Simulation summary

| Formula | Symmetry | System | Method | Result |
|---|---|---|---|---|
| Y3CuO5 | P1, No. 1 | - | DFT-r2SCAN | volume 14.9 Å³/atom |
| ScGa2AlO6 | R3, No. 146 | - | DFT-r2SCAN | volume 9.8 Å³/atom |
| CoNbTe2 | P21/c, No. 14 | double counting: fixed, bands: r2scan, kelvin: 600 | r²SCAN+DMFT at 600 K with a fixed double counting, paramagnetic | paramagnet's gap by DMFT 0.0 eV; mass enhancement by DMFT 1.42; electronic heat capacity coefficient γ by DMFT, per formula unit 11.8 mJ/(mol K²); paramagnet's largest lasting local moment along one axis by DMFT 0.33 μB; largest instantaneous local moment along one axis by DMFT 1.73 μB |
| MoGe3P5 | P-1, No. 2 | - | r²SCAN+rVV10 | net magnetic moment 0.00 μB/atom |
| Cu9Ge | P21/m, No. 11 | - | DFT-r2SCAN | theoretical band gap 0.00 eV |
| Li2MgAs2 | P4/mbm, No. 127 | - | r²SCAN+rVV10 | mass that the first step takes up as O2 8.5 % |
| Zn3MoO6 | R3 | - | DFT-r2SCAN | volume 11.1 Å³/atom |
| KNbAs2 | C2/c, No. 15 | - | DFT-r2SCAN | net magnetic moment 0.00 μB/atom |